Simulation summary

Crystal & Space group & System & Functional & Remark & Result \\
\hline
(001)-oriented americium phosphide surface & Fm$\bar{3}$m & slab thickness = 11.3 Å & GGA-PBEsol & - & spin polarization ratio near the Fermi energy 99.32 %; highest spin magnetic moment among all atomic sites 5.839 μ_B \\
YMoO3 & Pnma & (001) surface, 10.4 Å film & GGA-PBEsol & not the ground state; doubtful & spin polarization ratio near the Fermi energy -20.38 % \\
Au3 Mn1 Pd12 & P4/mmm & Pd$_\text{Au}$[0] defect (site 1 of 2), simulation box of 32 atoms & r2SCAN meta-GGA & doubtful & spin polarization ratio near the Fermi energy -18.21 %; net μ$_{spin}$ per cell 14.55 μ_B \\
Nb2 Pd9 V1 & P4/mmm & v$_\text{Pd}$[0] defect (site 3 of 4), simulation box of 24 atoms & r2SCAN meta-GGA & - & spin polarization ratio near the Fermi energy 31.98 %; net μ$_{spin}$ per cell 6.527 μ_B; highest spin magnetic moment among all atomic sites 2.385 μ_B \\
Co2 Ga4 Mn1 & P4/mmm & V$_\text{Mn}$[0] defect, simulation box of 28 atoms & r2SCAN meta-GGA & doubtful: the run may have ended in a false, metastable or unconverged electronic or spin state & spin polarization ratio near the Fermi energy -0.49 %; net μ$_{spin}$ per cell 2.05 μ_B \\
Ce1 Ga6 Ni1 & P4/mmm & V$_\text{Ce}$[0] defect, simulation box of 32 atoms & HSE06 hybrid DFT & doubtful & spin polarization ratio near the Fermi energy 0.70 %; net μ$_{spin}$ per cell 2.917 μ_B \\
Hf6CuTe2 & - & (10-10) film, about 13 Å thick (on the ordered crystal's own axes), with Zr for the outermost Hf & r2SCAN meta-GGA & - & spin polarization ratio near the Fermi energy 17.32 %; highest spin magnetic moment among all atomic sites 0.646 μ_B \\
Cu2 Ni1 Pt1 & I4/mmm & Co$_\text{Ni}$ defect, on 1 of 8 sublattice sites & GGA-PBEsol & doubtful & spin polarization ratio near the Fermi energy -16.27 %; net μ$_{spin}$ per cell 3.453 μ_B \\